DFT results

Crystal  System  Functional  Remark  Result
amorphous SiO2 with 4.1 OH per nm²  reaction O-H* + AlMe3 → O-AlMe2* + CH4 (AlMe3 = trimethylaluminium) at a full inhibitor layer of acetic acid (bound by AcOH + OH* → C2H3O2* + H2O; 3.4 per nm²), 1.45 nm² cell, gas at 10 Pa  transition-state theory on r2SCAN+rVV10  not checked against measurements; one patch of a glass that a learned potential made; the slab has a lower form; with estimated vibrations  kB T² d ln k/dT for the reaction from the adsorbed state at 250 °C 1.03 eV; log10 A (s⁻¹), reaction from the adsorbed state, 250 °C 13.1; log10 of the forward rate constant from the adsorbed state (s⁻¹) at 250 °C 3.2; decadic logarithm of the reverse reaction rate constant, k in s⁻¹, at 250 °C -12.6; −kB d ln k_des/d(1/T) of the gaseous product at 250 °C 0.06 eV; log10 of the attempt frequency for desorption of the volatile product in s⁻¹ at 250 °C 12.9
bare molybdenum(110)  reaction [C2H5O]* + Mo(CO)6 → [C2H5O]Mo(CO)5* + CO at a full inhibitor layer of ethanol (bound by EtOH → C2H5O* + ½ H2; 5.9 per nm²), less one molecule per cell,, 1.54 nm² cell, gas at 10 Pa  transition-state theory on rev-vdW-DF2//r2SCAN+rVV10  not checked against measurements; a structure isn't fully relaxed; an upper limit; from a constrained structure, not a true saddle; other bonds change too; the reference layer relaxed to a lower form; the true top may be higher; with estimated vibrations  kB T² d ln k/dT for the reaction from the adsorbed state at 250 °C 4.14 eV; log10 of the forward rate constant from the adsorbed state (s⁻¹) at 250 °C -26.8; log10 of the probability of reaction per gas-surface collision at 250 °C -17.8
amorphous Si3N4 with 4.3 NH2 and 4.3 NH per nm²  reaction [C2H3O2]* + Mo(CO)6 → [C2H3O2]Mo(CO)5* + CO at a full inhibitor layer of acetic acid (bound by AcOH + NH2* → C2H3O2* + NH3; 4.3 per nm²), 1.16 nm² cell, gas at 10 Pa  transition-state theory on optB88-vdW//r2SCAN+rVV10  not checked against measurements; its edge-sharing tetrahedra may be unusually reactive; one patch of a glass that a learned potential made; the slab has a lower form; with estimated vibrations  kB T² d ln k/dT for the reaction from the adsorbed state at 250 °C 1.30 eV; log10 of the forward rate constant from the adsorbed state (s⁻¹) at 250 °C -0.4; decadic logarithm of the reverse reaction rate constant, k in s⁻¹, at 250 °C 9.4; log10 of the probability of reaction per gas-surface collision at 250 °C -10.5
bare tungsten(110)  reaction Mo(NMe2)4 → C8H23MoN4* + H* (by C-H scission; Mo(NMe2)4 = tetrakis(dimethylamido)molybdenum) at a full inhibitor layer of acetic acid (bound by AcOH → C2H3O2* + ½ H2; 7.4 per nm²), 1.48 nm² cell, gas at 10 Pa  transition-state theory on optB88-vdW//r2SCAN+rVV10  not checked against measurements; from a constrained structure, not a true saddle; the inhibitors move aside, over an unknown barrier; with estimated vibrations  kB T² d ln k/dT for the reaction from the adsorbed state at 250 °C 4.87 eV; log10 of the forward rate constant from the adsorbed state (s⁻¹) at 250 °C -38.4; log10 of the probability of reaction per gas-surface collision at 250 °C -51.2
bare ruthenium(0001)  reaction Hf(OtBu)4 → C16H35HfO4* + H* (by C-H scission; Hf(OtBu)4 = tetrakis(tert-butoxo)hafnium) at a full inhibitor layer of ethanol (bound by EtOH → C2H5O* + ½ H2; 5.7 per nm²), 1.57 nm² cell, gas at 10 Pa  transition-state theory on rev-vdW-DF2//r2SCAN+rVV10  not checked against measurements; the inhibitors move aside, over an unknown barrier; with estimated vibrations  kB T² d ln k/dT for the reaction from the adsorbed state at 250 °C 1.81 eV; log10 of the forward rate constant from the adsorbed state (s⁻¹) at 250 °C -6.1; decadic logarithm of the reverse reaction rate constant, k in s⁻¹, at 250 °C 10.3; log10 of the probability of reaction per gas-surface collision at 250 °C -21.0
bare TiN(100)  reaction BuNH2 → C4H10N* + H* (by C-H scission, on the surface's metal atoms; BuNH2 = butylamine), 1.16 nm² cell, gas at 10 Pa  transition-state theory on optB88-vdW//r2SCAN+rVV10  r2SCAN+rVV10 missed its lab check on sticking probabilities  kB T² d ln k/dT for the reaction from the adsorbed state at 250 °C 1.62 eV; log10 of the forward rate constant from the adsorbed state (s⁻¹) at 250 °C -3.3; decadic logarithm of the reverse reaction rate constant, k in s⁻¹, at 250 °C 3.4; log10 of the probability of reaction per gas-surface collision at 250 °C -9.5
amorphous HfO2 with 6.7 OH/nm²  reaction O-H* + Hf(MeCp)2Me(OMe) → O-Hf(MeCp)2(OMe)* + CH4 (Hf(MeCp)2Me(OMe) = methoxo(methyl)bis(methylcyclopentadienyl)hafnium) at a full inhibitor layer of (dimethylamino)trimethylsilane (bound by SiMe3(NMe2) + H* → SiC3H9* + C2H7N; 2.5 per nm²), less one molecule per cell,, 1.19 nm² cell, gas at 10 Pa  transition-state theory on ωB97M-V//r2SCAN+rVV10  not checked against measurements; a spectator ligand has slipped on or left its metal; an unconfirmed saddle; one patch of a glass that a learned potential made; with estimated vibrations  kB T² d ln k/dT for the reaction from the adsorbed state at 250 °C 1.67 eV; log10 of the forward rate constant from the adsorbed state (s⁻¹) at 250 °C -5.6; decadic logarithm of the reverse reaction rate constant, k in s⁻¹, at 250 °C -4.2; log10 of the probability of reaction per gas-surface collision at 250 °C -12.4
amorphous Al2O3 with 7.2 OH per nm²  reaction W(CO)6 → W(CO)5* + CO at a full inhibitor layer of (dimethylamino)trimethylsilane (bound by SiMe3(NMe2) + H* → SiC3H9* + C2H7N; 2.7 per nm²), less one molecule per cell,, 1.11 nm² cell, gas at 10 Pa  transition-state theory on HSE06-D3(BJ)//r2SCAN+rVV10  not checked against measurements; one patch of a glass that a learned potential made; the slab has a lower form; with estimated vibrations  kB T² d ln k/dT for the reaction from the adsorbed state at 250 °C 1.53 eV; log10 of the forward rate constant from the adsorbed state (s⁻¹) at 250 °C -3.5; decadic logarithm of the reverse reaction rate constant, k in s⁻¹, at 250 °C 1.9; log10 of the desorption rate constant of the gaseous product in s⁻¹ at 250 °C 12.9; log10 of the probability of reaction per gas-surface collision at 250 °C -13.7